Na3Ac2NpTe6 (C2/m), 237Np Mössbauer spectrum by r2SCAN+rVV10 → isomer shift against NpAl2 (Np) 26 mm/s